DFT results

| crystal | space group | system | method | remark | result |
|---|---|---|---|---|---|
| Ag2CdGeS4 | I-42m | -1% uniaxial strain along [100] | GGA-PBEsol | - | cell volume per atom 22.3 Å3/atom |
| Nb2MoPt | P4/mmm | - | MACE-MPA-0 (machine-learned potential) | without LO-TO splitting | highest-frequency Γ mode without LO–TO splitting 191 cm-1 |
| CsIrS2 | R3m | - | PET-OMat-S (machine-learned potential) | - | cell volume per atom 22.9 Å3/atom |
| hexagonal BaCdOSe | P6₃mc | - | r²SCAN | - | static dielectric constant κ 11.1 |
| monoclinic Cl₃F₃O₂W₂ | Pm | - | r2SCAN+rVV10 | - | calculated density 4.637 g cm⁻³; average nearest-neighbor distance ⟨dNN⟩ 2.016 Å; unit cell dimension a 5.498 Å; unit-cell parameter b 5.499 Å; lattice angle β of the conventional cell 110.7 deg; average distance between each F atom and its closest neighbour 1.991 Å |
| HfCu2Zn | P4/mmm | - | HSE06 | - | cell volume per atom 15.5 Å3/atom |
| tetragonal Pt₂ZnZr | P4/mmm | - | HSE12s | - | bulk modulus 186 GPa |
| monoclinic Ga₃InS₄Te₂ | Cm | - | r²SCAN | - | cell volume per atom 27.6 Å3/atom |
| tetragonal H₄Lu₂S₂Sr | I4/mmm | ε_[100] = -0.5%, uniaxial | r²SCAN | - | E_strain 0.165 meV atom⁻¹; uniaxial stress σ (positive in tension) -0.736 GPa |
| CrB-type calcium monosilicide | - | - | HSE06 | - | min. optical phonon freq. at Γ (imag. as negative) 140.7 cm-1 |
| orthorhombic Al₃AsBP₃ | Pmm2 | - | r²SCAN | without LO-TO splitting | highest-frequency Γ mode without LO–TO splitting 631 cm-1 |
| Sr2IrH5 | I4mm | +3.6% uniaxial strain along [001] | HSE06 | - | calculated min. direct gap 1.319 eV; E_strain 4.781 meV atom⁻¹; uniaxial stress σ (positive in tension) 3.067 GPa |
| tetragonal LaNRu₂Si₂ | I4/mmm | +3% strain along the [110] axis, no transverse cell relaxation | GGA-PBEsol | - | DOS within ~0.2 eV of EF 0.289 states/eV per atom; E_strain 11.26 meV atom⁻¹; uniaxial stress σ (positive in tension) 7.370 GPa |
| La2Ge2Se | R-3m | - | LDA | - | cell volume per atom 24.6 Å3/atom |
| orthorhombic H₃Na₂Rb | Immm | - | r²SCAN | - | cell volume per atom 18.3 Å3/atom |
| Al2In2P2AsSb | P1 | - | r²SCAN | - | cell volume per atom 25.6 Å3/atom |